DFT results

| compound | space group | case | method | remark | local moment on the C atom (charge +1, in its PAW sphere) [μB] |
|---|---|---|---|---|---|
| ceria (CeO2) | Fm-3m | C on O's site | r2SCAN meta-GGA | this charge state isn't settled | 0.14 |